{"compound": "Bi₇As", "space_group": "R3m", "method": "r²SCAN+D3(BJ)", "energy of mixing from Bi and As in the R-3m structure [meV/atom]": 19.67}